First-principles data

MgCo4O8 (R3m, no. 160) by r2SCAN+U → basal-plane hole effective mass 14 m0, hole mass parallel to the c-axis 29 m0
TeO2 (tellurium dioxide) (C2, no. 5) by r2SCAN → hole mass parallel to the c-axis 0.80 m0, hole effective mass perpendicular to the bc plane 2.1 m0, hole effective mass along the b axis 9.0 m0
La2SeS2 (Immm, no. 71) by r2SCAN+rVV10 → hole effective mass along the b axis 0.33 m0, hole effective mass along [100] 2.8 m0, hole mass parallel to the c-axis 3.7 m0
C22H36N4O12 (P-1, no. 2) by r2SCAN+rVV10 → hole effective mass along [1−10] 2.7 m0, mh* at 17° from [110] 43 m0
Li2OsBr6 (P-31m, no. 162) by r2SCAN+rVV10 → basal-plane hole effective mass 7.3 m0, hole mass parallel to the c-axis 16 m0
Cu2GaCrO4 (P-3m1, no. 164) by r2SCAN+U → basal-plane hole effective mass 2.6 m0, hole mass parallel to the c-axis 20 m0
Li2Sr2UTe5 (C2/m, no. 12) by r2SCAN+rVV10 → hole effective mass along the b axis 0.37 m0, hole effective mass along [100] 2.2 m0
Sr2ZnSbAs (P21/m, no. 11) by r2SCAN+rVV10 → hole effective mass along the b axis 0.095 m0, hole effective mass at 5° from the normal to the ab plane 0.64 m0, hole effective mass at 5 degrees from the crystallographic a direction 0.91 m0
CsAcVS4 (P21/m, no. 11) by r2SCAN+rVV10 → hole effective mass at 5 degrees from the crystallographic a direction 2.2 m0, hole effective mass along the b axis 22 m0, hole effective mass at 5° from the normal to the ab plane 23 m0
Pa(SeO3)2F (C2/c) by r2SCAN → mh* at 14° from [101] 2.1 m0, hole effective mass along the b axis 2.6 m0, mh* at 6° from [10−1] 4.8 m0
Zn(H2PO2)2·H2O (P21/c, no. 14) by r2SCAN → effective hole mass along a direction tilted 22° from the normal to the b–c plane 1.8 m0, hole effective mass along the b axis 2.3 m0, mh* at 8° from [10−1] 21 m0
Ba3As2 (barium arsenide) (I-42d, no. 122) by r2SCAN+rVV10 → basal-plane hole effective mass 0.68 m0, hole mass parallel to the c-axis 1.7 m0
ordered K0.5Li0.5I (Cmcm, no. 63) by r2SCAN+rVV10 → hole mass parallel to the c-axis 0.49 m0, hole effective mass along the b axis 2.9 m0, hole effective mass along [100] 7.0 m0
KScW2O8 (potassium scandium tungstate) (C2/c, no. 15) by r2SCAN → effective hole mass along a direction tilted 8° from the normal to the b–c plane 2.6 m0, hole effective mass along the b axis 3.0 m0, effective mass of holes at 8° to the c-axis 8.2 m0
C13H17N3O (aminophenazone) (Cc, no. 9) by r2SCAN+rVV10 → hole mass parallel to the c-axis 6.0 m0, hole effective mass along the b axis 44 m0
Mn5FeO12 (C2/m, no. 12) by r2SCAN+U+rVV10 → hole effective mass at 2 degrees from the crystallographic a direction 2.5 m0, hole effective mass along the b axis 4.6 m0, hole effective mass at 2° from the normal to the ab plane 40 m0
RbNp2Cl6 (P-1) by r2SCAN+rVV10 → effective mass of holes at 6° to the c-axis 5.0 m0, mh* (8° from b*) 34 m0
AcTeI (Pmmn) by r2SCAN+rVV10 → hole effective mass along the b axis 0.16 m0, hole effective mass along [100] 1.4 m0
Ca2CeThN4 (P2/m) by r2SCAN → effective mass of holes at 3° to the c-axis 0.93 m0, hole effective mass along the b axis 1.4 m0, effective hole mass along a direction tilted 3° from the normal to the b–c plane 4.8 m0
C7H5ClN2O (P21/c, no. 14) by r2SCAN+rVV10 → hole effective mass along the b axis 1.7 m0, hole effective mass along [10−1] 5.2 m0, effective hole mass along a direction tilted 22° from the normal to the b–c plane 27 m0
LiMgInCl6 (P-31c) by r2SCAN → basal-plane hole effective mass 22 m0, hole mass parallel to the c-axis 1.5 m0
ordered K0.25Na0.5Li0.25H (Cmcm, no. 63) by r2SCAN → hole effective mass along [100] 1.2 m0, hole mass parallel to the c-axis 3.2 m0, hole effective mass along the b axis 4.3 m0
SrZnCo(PO4)2 (P-1) by r2SCAN+U → mh* (7° from b) 27 m0, hole effective mass at 14 degrees from the crystallographic a direction 44 m0
BaOsTeO6 (P312, no. 149) by r2SCAN → basal-plane hole effective mass 0.55 m0
MnPaTeS2 (P21/m, no. 11) by r2SCAN → hole effective mass along the b axis 1.9 m0, hole mass parallel to the c-axis 2.1 m0
Cr4Zr3NbF24 (Pm, no. 6) by r2SCAN+U → hole effective mass along the b axis 36 m0
Cs4FeSe4 (P42/nmc, no. 137) by r2SCAN+rVV10 → basal-plane hole effective mass 1.7 m0, hole mass parallel to the c-axis 6.0 m0
Ca2InRuO6 (C2/m, no. 12) by r2SCAN → hole effective mass at 19° from the normal to the ab plane 1.4 m0, hole effective mass along the b axis 2.2 m0, hole effective mass at 19 degrees from the crystallographic a direction 3.7 m0
Pb8Zn(BO3)6 (R-3, no. 148) by r2SCAN → basal-plane hole effective mass 4.8 m0, hole mass parallel to the c-axis 2.5 m0
Bi2InO4Br (P4/mmm, no. 123) by r2SCAN → basal-plane hole effective mass 1.0 m0, hole mass parallel to the c-axis 0.82 m0
YScO3 (yttrium scandate) (Ibca, no. 73) by r2SCAN → hole effective mass along [100] 2.4 m0, hole mass parallel to the c-axis 3.9 m0, hole effective mass along the b axis 6.4 m0
YAgOTe (P4/nmm, no. 129) by r2SCAN → basal-plane hole effective mass 0.36 m0, hole mass parallel to the c-axis 1.9 m0